CoSi<sub>2</sub>(111) (bare, Si-Co-Si termination), Co atom (in C4CoO4; bonded to 4 C, and to Si of the surface; Co-C 1.75 to 2.02 Å, Co-surface Si 2.28 Å) of reacted Co2(CO)8 (split into 2 × C4CoO4 (on Co and Si)), adsorbate coverage of 0.91 per nm² | RPBE ΔSCF on r2SCAN+rVV10 geometries (remark: its lab check passed, but had no case like this; other products may be lower; less sure for a transition metal in a compound) | Co 2p3/2 relative binding energy (substrate line set to zero): 1.10 eV
Co(0001) (clean surface), surface Co atom (bonded to 9 Co, and to Al of the adsorbate; level with the adsorbate-free surface's top heavy atom; one of 3 alike) beside reacted AlEt3 (split into C4H10Al (on Co) and C2H5 (on Co)), adsorbate coverage of 1.19 per nm² | r2SCAN ΔSCF on r2SCAN+rVV10 geometries (remark: its lab check passed, but had no case like this; other products may be lower; about the mean of a spin-split line) | Co 2p3/2 relative binding energy (substrate line set to zero): -0.05 eV | Co 2p3/2 CLS in the initial-state approximation, relative to the substrate peak: -0.12 eV | final-state relaxation term in BE(Co 2p3/2) − BE(substrate Co 2p3/2): 0.07 eV